Formula	System	Theory	Remark	Average net cation charge from Bader analysis in cation layer 1 from the surface, mean of both surfaces [e]
antipolar Pbca Hf0.5Zr0.5O2 (001) slab in vacuum (2 cation layers)	10.0 x 5.2 x 5.1 Å reference cell for hkl, interleaved Hf and Zr planes, uncovered surfaces	r2SCAN+rVV10	not checked against measurements; the film left that phase as it relaxed, and what it became depends on the search	2.58